DFT results

Formula	System	Theory	Remark	Result
hydroxyl-terminated bixbyite Y2O3(111) with 3.1 bridging OH groups per square nanometer	surface O atom (bonded to H and 3 Y; 0.6 Å below the adsorbate-free surface's top heavy atom) beside reacted EtSH (split into C2H5S (on Y) and H (on O)), coverage 0.52 per nm²	r2SCAN ΔSCF on r2SCAN+rVV10 geometries	its lab check passed, but had no case like this; other products may be lower	O 1s binding energy (referenced to the vacuum level of the adsorbate-free surface, calibrated to one measured line) 535.73 eV; O 1s binding energy shift relative to the substrate peak 2.83 eV; initial-state part of BE(O 1s) − BE(substrate O 1s) 1.55 eV; final-state contribution to the O 1s core-level shift relative to the substrate peak 1.28 eV
Hf0.5Zr0.5O2 (orthorhombic) between two W(001) contacts	O atom (bonded to 2 Hf at 2.12 to 2.26 Å and 2 Zr at 2.17 to 2.23 Å; 3.6 Å from the defect's centre; 4.1 Å into the orthorhombic Hf0.5Zr0.5O2 from the electrode's outer plane that the polarization points towards) at interstitial H (1.4 Å outside the electrode's outer plane that the polarization points towards) in a stack	LAK ΔSCF on r2SCAN geometries	atoms' shifts narrowly missed their lab check; one small model of the interface; the oxide's binding energies are probably too high	O 1s XPS peak position in binding energy (EF = 0, calibrated to one measured peak) 531.26 eV